First-principles data

Q: What does DFT-r2SCAN give for the (102) surface plane of silver zinc gallium telluride (AgZn2GaTe4) (No. 121)?
A: The surface energy per unit area is 0.31 J/m^2.

Q: What does DFT-r2SCAN give for the (001) surface plane of lanthanum aluminum rhodium oxide (La2AlRhO6) (No. 26)?
A: The surface energy per unit area is 1.55 J/m^2.